| crystal | system | theory | remark | log10 of the net rate per site in s⁻¹, ignoring competing reactions (150 °C) | log10 of the net rate per site in s⁻¹, ignoring competing reactions (250 °C) | log10 of the net rate per site in s⁻¹, ignoring competing reactions (350 °C) |
|---|---|---|---|---|---|---|
| a-SiO<sub>2</sub> (4.1 OH/nm²) | reaction O-H* + Ru(dmbd)(CO)3 → O-Ru(CO)3(dmbd·H)* (Ru(dmbd)(CO)3 = tricarbonyl(2,3-dimethylbutadiene)ruthenium) at a full inhibitor layer of acetic acid (bound by AcOH + OH* → C2H3O2* + H2O; 3.4 per nm²), less one molecule per cell,, cell footprint 1.45 nm², gas pressure set to 10 Pa | transition-state theory on ωB97M-V//r²SCAN+rVV10 | not checked against measurements; one patch of a glass that a learned potential made; the product can fall back, so it assumes a further step that takes 1 s; the slab has a lower form; with estimated vibrations | -10.0 | -10.2 | -11.0 |